| Crystal | Symmetry | System | Theory | CBM depth below vacuum [eV] | experiment |
|---|---|---|---|---|---|
| Ta2O5 | Pmmn | (010) surface, 6.6 Å film | DFT (PBE) | 3.69 | Ta2O5 (phase not stated): electron affinity = 3.3 eV |
| BiSbBr6 | - | sheet | DFT (PBE) | 4.32 | - |